First-principles data

| crystal | method | remark | forward barrier height from the neighboring reactant-side minimum to the saddle point [eV] | reverse barrier height measured from the first local minimum past the saddle point [eV] |
|---|---|---|---|---|
| CCHC(C)CHCCHC* dissociation into CCHC(C)CHC* and CHC* on Ru(10-11) | non-spin-polarized r2SCAN+rVV10//rev-vdW-DF2 in VASP | the same calculation in rev-vdW-DF2 missed its lab check; these minima needn't be the lowest | 0.442 | 0.307 |
| CHNC* dissociation into CH* and CN* on Rh(111) | non-spin-polarized r2SCAN+rVV10//rev-vdW-DF2 | the same calculation in rev-vdW-DF2 missed its lab check; these minima needn't be the lowest | 0.584 | 1.378 |
| reaction CCCHCCF* → CCCHCC* + F* on θ-CuAl2(001) | non-spin-polarized r2SCAN+rVV10//rev-vdW-DF2 in VASP | the same calculation in rev-vdW-DF2 missed its lab check; these minima needn't be the lowest | 0.297 | 1.932 |
| the reaction CH3CHCHC* → CH2CHCHC* + H* on IrAl(110) | non-spin-polarized r2SCAN+rVV10//rev-vdW-DF2 in VASP | the same calculation in rev-vdW-DF2 missed its lab check; these minima needn't be the lowest | 0.555 | 0.678 |
| the reaction H2O* → OH* + H* on Mo5Si3(110) | non-spin-polarized r2SCAN+rVV10//rev-vdW-DF2 in VASP | the same calculation in rev-vdW-DF2 missed its lab check; these minima needn't be the lowest | 0.552 | 0.884 |
| the reaction Al(C2H5)Cl2* → Al(C2H5)Cl* + Cl* on RuAl(100) | non-spin-polarized r2SCAN+rVV10//rev-vdW-DF2 in VASP | the same calculation in rev-vdW-DF2 missed its lab check; these minima needn't be the lowest | 0.652 | 0.056 |
| CH3CHCHCH2(a) → CH2CHCHCH2(a) + H(a) on the Ir(111) facet | non-spin-polarized r2SCAN+rVV10//rev-vdW-DF2 | the same calculation in rev-vdW-DF2 missed its lab check; these minima needn't be the lowest | 0.345 | 0.591 |
| CH3CH2CH2CH2* → CH3CH2CH2CH* + H* reaction on TiN(100) | non-spin-polarized r2SCAN+rVV10//rev-vdW-DF2 | the same calculation in rev-vdW-DF2 missed its lab check; these minima needn't be the lowest | 1.004 | 0.332 |